A (001)-oriented surface of tetragonal Bi1 Na1 Y1 in I4/mmm (film thickness 8.3 Å) was studied in DFT (PBEsol), where its mean distance to the nearest neighbour equals 3.299 Å, its distance between the film's outermost nuclei equals 5.719 Å and its shortest distance between two atoms equals 3.224 Å. Within PBE+D3(BJ), trigonal S1 Se1 Ti1 in P-3m1 is found to have a density of states within about 0.4 eV of the Fermi level of 0.291 states/eV per atom. Within r2SCAN meta-GGA, Mg_In in hexagonal C1 In1 Ti2 in P63/mmc (substituted fraction x = 1/8) is found to have a lattice constant a of 3.123 Å, a lattice constant c of 14.24 Å, a mean distance from the doped site to its 12 nearest neighbours of 3.089 Å and a change in volume per atom of 0.152 %. Within DFT (PBE), a 2D sheet of trigonal S1 Se1 W1 in P-3m1 (2L) is found to have an electron affinity of 3.37 eV. Within r2SCAN+D3(BJ), Br_S (site 4 of 4) in trigonal S4 Ta1 W1 in P-3m1 (substituted fraction x = 1/24) is found to have a substitution energy of -0.04 eV. Within r2SCAN meta-GGA, a neutral Li interstitial in InAl3O6 in R3 (40-atom cell, from the pure elements) (remark: doubtful: it includes the strain energy of another functional's geometry) is found to have a formation energy of 1.07 eV. Within MACE-MPA-0 (machine-learned potential), hafnium indium carbide MAX phase is found to have a volume of 17.7 Å³ per atom. Within DFT-LDA, neutral V_Al in β-Mn-type Mo3Al2C (24-atom supercell) is found to have a density of states within about 0.4 eV of the Fermi level of 0.571 states/eV per atom. Hf3TiO8 in I-42m was studied in rev-vdW-DF2+U, where its calculated band gap equals 3.73 eV. orthorhombic ordered NbW0.5Mo0.5S4 in Pmm2 was studied in PBE+D3(BJ), where its lattice constant a equals 3.234 Å, its lattice constant b equals 11.94 Å and its lattice constant c equals 5.609 Å. A (001)-oriented surface of tetragonal As2 Lu1 Ni4 in P42/mnm (film thickness 5.6 Å) was studied in DFT (PBEsol), where its density of states within about 0.2 eV of the Fermi level equals 0.981 states/eV per atom. Within DFT (PBE), Au_Cd in tetragonal ordered Cd0.5Zn0.5S in P-4m2 (substituted fraction x = 1/8) is found to have a substitution energy of 2.30 eV. Within DFT (PBEsol), a (100)-oriented surface of tetragonal Co2 Ni1 Si6 in I4/mmm (film thickness 7.5 Å) is found to have a mean distance to the nearest neighbour of 2.294 Å, a distance between the film's outermost nuclei of 5.900 Å and a shortest distance between two atoms of 2.250 Å. A 2D sheet of matlockite-type bismuth oxyiodide (2L) was studied in rev-vdW-DF2, where its calculated band gap equals 1.49 eV. In the lab, bulk BiOI (matlockite (PbFCl type), P4/nmm) shows a band gap of 1.89 eV (single crystal, indirect). A 2D sheet of trigonal Hg1 Pb1 Te2 in P3m1 (3L) was studied in MS2 (remark: doubtful), where its electron affinity equals 4.91 eV. A (110)-oriented film of InAs (indium arsenide) (with a thickness of about 9 Å) was studied in PBE+D3(BJ), where its ionization energy equals 4.88 eV.